Calculated properties

[PBEsol] In2Ga2As3Sb [Cm], (010) surface plane, 4.2 Å film: E_surf = 0.40 J/m²
[r²SCAN] W4NbMoGe4Si8 [Amm2]: cell volume per atom = 14.1 Å3/atom